First-principles data

## orthorhombic Hf3NiIr2ZnGa2 in Amm2, orthorhombic
r²SCAN results
reflectivity (450 nm): 50 %
reflectivity (550 nm): 50 %
reflectivity (633 nm): 52 %
reflectivity (650 nm): 52 %

## hexagonal Th2IrAs2 in P63/mmc, hexagonal
r²SCAN results
reflectivity (450 nm): 36 %
reflectivity (550 nm): 38 %
reflectivity (633 nm): 46 %
reflectivity (650 nm): 46 %

## Hf2RuZn in P4/mmm
r²SCAN results
reflectivity (450 nm): 51 %
reflectivity (550 nm): 53 %
reflectivity (633 nm): 54 %
reflectivity (650 nm): 54 %

## cubic Ta3Ir in Pm-3n, cubic
r²SCAN results
reflectivity (450 nm): 68 %
reflectivity (550 nm): 62 %
reflectivity (633 nm): 60 %
reflectivity (650 nm): 60 %

## tetragonal Cu2BeGeSe4 in I-42m, tetragonal
r²SCAN results
reflectivity (450 nm): 25 %
reflectivity (550 nm): 27 %
reflectivity (633 nm): 26 %
reflectivity (650 nm): 26 %

## monoclinic Au3GaSb in P21/m, monoclinic
r²SCAN results
reflectivity (450 nm): 59 %
reflectivity (550 nm): 62 %
reflectivity (633 nm): 64 %
reflectivity (650 nm): 65 %

## Ca5(PO4)3 in P63/m
r²SCAN results
reflectivity (450 nm): 16 %
reflectivity (550 nm): 9 %
reflectivity (633 nm): 7 %
reflectivity (650 nm): 7 %

## CaNiRh2C in P4/mmm
r²SCAN results
reflectivity (450 nm): 49 %
reflectivity (550 nm): 57 %
reflectivity (633 nm): 63 %
reflectivity (650 nm): 63 %

## cubic VCoIrZn in F-43m, cubic
r²SCAN results
reflectivity (450 nm): 59 %
reflectivity (550 nm): 64 %
reflectivity (633 nm): 60 %
reflectivity (650 nm): 59 %

## orthorhombic V3Co3Pt2 in Pmmm, orthorhombic
r²SCAN results
reflectivity (450 nm): 63 %
reflectivity (550 nm): 62 %
reflectivity (633 nm): 60 %
reflectivity (650 nm): 59 %

## monoclinic ScZn11Al in C2/m, monoclinic
r²SCAN results
reflectivity (450 nm): 71 %
reflectivity (550 nm): 68 %
reflectivity (633 nm): 66 %
reflectivity (650 nm): 65 %

## tetragonal Y5Sc4 in I4/mmm, tetragonal
r²SCAN results
reflectivity (450 nm): 47 %
reflectivity (550 nm): 51 %
reflectivity (633 nm): 55 %
reflectivity (650 nm): 55 %

## orthorhombic YPd6In5 in Cmmm, orthorhombic
r²SCAN results
reflectivity (450 nm): 49 %
reflectivity (550 nm): 52 %
reflectivity (633 nm): 56 %
reflectivity (650 nm): 57 %

## cubic BaLaRh4 in F-43m, cubic
r²SCAN results
reflectivity (450 nm): 47 %
reflectivity (550 nm): 52 %
reflectivity (633 nm): 66 %
reflectivity (650 nm): 68 %

## LaRh2AsP in P4/nmm
r²SCAN results
reflectivity (450 nm): 41 %
reflectivity (550 nm): 44 %
reflectivity (633 nm): 49 %
reflectivity (650 nm): 49 %

## hexagonal HfZr6Bi2 in P-62m, hexagonal
r²SCAN results
reflectivity (450 nm): 46 %
reflectivity (550 nm): 53 %
reflectivity (633 nm): 58 %
reflectivity (650 nm): 59 %